Calculated properties

Calculations on cubic CrZn7 in Fm-3m with r2SCAN yield a magnetisation of 0.00 T and a size of the spin polarisation at Fermi level of 0.00 %. Calculations on rhombohedral VO in R-3 with r2SCAN (remark: the magnetic order is undecided) yield a magnetisation of 0.00 T.